Computed values

| Compound | Case | Functional | Remark | Isotropic hyperfine coupling to arsenic-75 [MHz] | ⁷⁵As anisotropic HFCC (A∥ − A_iso)/2 [MHz] |
|---|---|---|---|---|---|
| AsGa | Ta substituting for Ga, charge +1, spin 1/2, about D2d symmetry, nucleus: As with 4 Ga at 2.44 to 2.46 Å, 6.2 Å from the atom with the most spin, mean of 8 alike | DFT-HSE06 | the isotropic part lacks core polarization; in a test radical the isotropic part was over 25% off the all-electron value | 5.79 | 0.64 |